Simulation summary

[one-shot HSE06 on r²SCAN+rVV10 orbitals and geometries] a free-standing (112) film of 8 cation layers cut from tetragonal (P42/nmc) ZrO2, indexed on a 3.6 × 3.6 × 5.2 Å cell, with 3 × (O replaced by NH) on each face per 37 Å² cell (remark: not checked against measurements; sensitive to the arrangement of H; the k-mesh can miss a band edge): ionisation energy (mean of both faces) = 5.29 eV, electron affinity (mean of both faces) = 0.79 eV, computed band gap (counting any surface states) = 4.5 eV
[HSE06 on r²SCAN+rVV10 geometries] slab model of the antipolar orthorhombic Pbca Hf0.5Zr0.5O2 (100) surface (free-standing, 6 cation layers), indexed on a 10.0 × 5.2 × 5.1 Å cell, Hf and Zr in alternate planes, at +3% biaxial strain, bare (remark: not checked against measurements; the k-mesh can miss a band edge): ionisation energy (mean of both faces) = 8.14 eV, electron affinity (mean of both faces) = 3.14 eV, computed band gap (counting any surface states) = 5.0 eV
[r²SCAN+rVV10] free-standing HfO2 slab (parent phase: cubic Fm-3m, orientation: (100), cation layers: 6), bare, held to its symmetry (remark: the same calculation in HSE06 missed its lab check; keeps its phase only while its symmetry is held; the k-mesh can miss a band edge): ionisation energy (from the bulk band edge, mean of both faces) = 8.12 eV